{"compound": "KBa2PCl2", "space_group": "P-3m1", "method": "r²SCAN+rVV10", "volume per atom [Å3/atom]": 33}
{"compound": "Y3Sc3MoSb2 (yttrium scandium molybdenum antimonide)", "space_group": "P-62m", "method": "r2SCAN", "volume per atom [Å3/atom]": 25}
{"compound": "Sc2HfO5", "space_group": "Cmcm", "method": "r2SCAN", "density ρ [g/cm³]": 5.40, "energy above the convex hull of competing phases [meV/atom]": 15, "energy of cohesion [eV atom⁻¹]": 7.40}
{"compound": "Lu3ScO6 (lutetium scandium oxide)", "space_group": "R-3", "method": "r2SCAN", "bulk modulus B [GPa]": 169}
{"compound": "NiAs2O4", "space_group": "P4_2/mbc", "method": "r²SCAN+U+rVV10", "magnetic moment [μ_B/atom]": 0.0}
{"compound": "Fe7Co16BeSn7P", "space_group": "I4mm", "method": "r2SCAN", "theoretical E_gap [eV]": 0.0}
{"compound": "LiNb2O5 (lithium niobium oxide)", "space_group": "Cmcm", "method": "r2SCAN", "crystal elongation from the Wulff construction": 1.07, "equilibrium crystal shape (ECS) flatness": 1.04, "area fraction of the dominant facet family in the Wulff shape [%]": 23, "average surface energy of the equilibrium crystal shape [J/m2]": 0.90, "formation energy at a particle size of 5 nm [eV atom⁻¹]": -2.662, "equilibrium morphology sphericity": 0.95}
{"compound": "Ir2B (iridium boride)", "space_group": "P2_1/m", "method": "r2SCAN", "ΔEf [eV atom⁻¹]": -0.2}